Q: What does r²SCAN with HSE06 band edges give for the YNi/AlN (000-1) interface (remark: this method failed its lab check)?
A: The Schottky barrier to the conduction band is 2.27 eV and the Schottky barrier to the valence band is 3.33 eV.

Q: What does r²SCAN+rVV10 with HSE06 band edges give for orthorhombic Cs2S3 (110) contacted by tetragonal WSi2 (110) (remark: this method failed a lab check: a barrier's change between two metals on one substrate)?
A: The Schottky barrier to the conduction band is 1.20 eV and the Schottky barrier to the valence band is 1.22 eV.

Task: estimate the r²SCAN+rVV10 with HSE06 band edges result for tetragonal K2PdCl4 (001) contacted by hexagonal Cr2AlC (0001) (remark: this method failed a lab check: a barrier's change between two metals on one substrate).
Answer: Schottky barrier to the conduction band 2.01 eV and Schottky barrier to the valence band 1.04 eV

Task: estimate the r²SCAN+rVV10 with HSE06 band edges result for trigonal Si3N4 (10-10) contacted by C49 ZrSi2 (001) (remark: this method failed a lab check: a barrier's change between two metals on one substrate).
Answer: Schottky barrier to the conduction band 4.18 eV and Schottky barrier to the valence band 1.96 eV

Q: What does r²SCAN+rVV10 with HSE06 band edges give for Pnma NiGe(001) on I-42d SiO2(110) (remark: this method failed a lab check: a barrier's change between two metals on one substrate)?
A: The Schottky barrier to the conduction band is 3.43 eV and the Schottky barrier to the valence band is 4.40 eV.

Task: estimate the r²SCAN+rVV10 with HSE06 band edges result for orthorhombic Ba2ZnAs2 (010) contacted by trigonal Zr5Te6 (11-20) (remark: this method failed a lab check: a barrier's change between two metals on one substrate).
Answer: Schottky barrier to the conduction band 0.07 eV and Schottky barrier to the valence band 1.05 eV

Task: estimate the r²SCAN+rVV10 with HSE06 band edges result for orthorhombic InBr (010) contacted by rhombohedral Ti8C5 (0001) (remark: this method failed a lab check: a barrier's change between two metals on one substrate).
Answer: Schottky barrier to the conduction band 0.71 eV and Schottky barrier to the valence band 0.59 eV

Task: estimate the r²SCAN with HSE06 band edges result for the YS/O-terminated diamond (110) interface (remark: this method failed its lab check).
Answer: Schottky barrier to the conduction band 3.60 eV and Schottky barrier to the valence band 1.70 eV